Mn2 Ni5 Pt2 (C2/m)
functional: DFT (PBEsol)
mean distance from the Mn site to its 12 nearest neighbours: 2.563 Å

Mn3 Ni7 (C2/m)
functional: r2SCAN meta-GGA
remark: not the ground state
mean distance from the Mn site to its 12 nearest neighbours: 2.534 Å

Co2 Mn8 Pd1 Pt1 (C2/m)
functional: DFT (PBEsol)
remark: doubtful
mean distance from the Mn site to its 12 nearest neighbours: 2.539 Å

Au4 Mn1 (C2/m)
functional: DFT (PBEsol)
remark: not the ground state
mean distance from the Mn site to its 12 nearest neighbours: 2.843 Å

Fe2Co3Mn4 (C2/m)
functional: DFT (PBEsol)
remark: doubtful
mean distance from the Mn site to its 12 nearest neighbours: 2.429 Å

Mn1 Ni2 (C2/m)
functional: DFT (PBEsol)
mean distance from the Mn site to its 12 nearest neighbours: 2.506 Å